DFT results

With HSE06 with spin–orbit coupling, we obtain for electron carriers in monoclinic Ag2In2SiSe6 (Cc, No. 9) a Seebeck coefficient at 600 K (doping 1e+18 per cm³) of -363 μV/K, a Seebeck coefficient at 600 K (doping 1e+19 per cm³) of -178 μV/K and a Seebeck coefficient at 600 K (doping 1e+20 per cm³) of -59 μV/K.